Computed values

Sc2IrPtIn4 in Amm2
functional: DFT (r2SCAN)
density of electronic states g(E) within roughly 0.4 eV on either side of the Fermi level: 0.428 states/eV per atom

AlZnAg<sub>2</sub>Sc<sub>4</sub> in R-3m, rhombohedral, neutral point defect Al<sub>Sc</sub> (8-fold site), 32-atom cell
functional: DFT (r2SCAN)
density of electronic states g(E) within roughly 0.4 eV on either side of the Fermi level: 0.748 states/eV per atom

Ti<sub>4</sub>ZrN<sub>2</sub> in R-3m, rhombohedral, neutral point defect V<sub>Ti</sub> (site 1 of 2), 28-atom cell
functional: MS-B86bl
density of electronic states g(E) within roughly 0.4 eV on either side of the Fermi level: 0.817 states/eV per atom

Sn<sub>3</sub>Pd<sub>12</sub>Mo in P4/mmm, tetragonal, point defect Pb<sub>Sn</sub> (site 1 of 2), 1 in 6
functional: MS0
density of electronic states g(E) within roughly 0.4 eV on either side of the Fermi level: 0.426 states/eV per atom
near-E<sub>F</sub> spin polarization: 22.56 %
net spin magnetisation per cell: 2.346 μ_B
maximum site-projected spin moment: 1.038 μ_B

PbTi<sub>17</sub>O<sub>18</sub> in R3m, rhombohedral
functional: BEEF-vdW
density of electronic states g(E) within roughly 0.4 eV on either side of the Fermi level: 0.239 states/eV per atom

V4Ru3Co in P4/mmm
functional: vdW-DF2
density of electronic states g(E) within roughly 0.4 eV on either side of the Fermi level: 1.547 states/eV per atom
near-E<sub>F</sub> spin polarization: 0.07 %
maximum site-projected spin moment: 1.157 μ_B

W2Cr4GeSi in P4/mmm
functional: DFT (r2SCAN)
density of electronic states g(E) within roughly 0.4 eV on either side of the Fermi level: 0.533 states/eV per atom
near-E<sub>F</sub> spin polarization: -34.87 %
maximum site-projected spin moment: 1.365 μ_B

ZrCo<sub>2</sub>Si<sub>2</sub> in I4/mmm, tetragonal
functional: hybrid DFT (HSE06)
density of electronic states g(E) within roughly 0.4 eV on either side of the Fermi level: 0.294 states/eV per atom

La5Pd2Au in I4/mcm, neutral Au-on-La antisite (14-fold site), 32-atom cell
functional: DFT (r2SCAN)
density of electronic states g(E) within roughly 0.4 eV on either side of the Fermi level: 1.062 states/eV per atom

SnRu<sub>6</sub>Hf<sub>5</sub> in Immm, orthorhombic
functional: WC
density of electronic states g(E) within roughly 0.4 eV on either side of the Fermi level: 0.228 states/eV per atom

Mn<sub>3</sub>Ge in P6<sub>3</sub>/mmc, hexagonal, point defect In<sub>Ge</sub>, 16.7% In
functional: DFT (PBEsol)
density of electronic states g(E) within roughly 0.4 eV on either side of the Fermi level: 1.266 states/eV per atom
near-E<sub>F</sub> spin polarization: 40.27 %
net spin magnetisation per cell: 25.63 μ_B
maximum site-projected spin moment: 1.479 μ_B

CeSi2 in I41/amd
functional: hybrid DFT (HSE06)
density of electronic states g(E) within roughly 0.4 eV on either side of the Fermi level: 0.982 states/eV per atom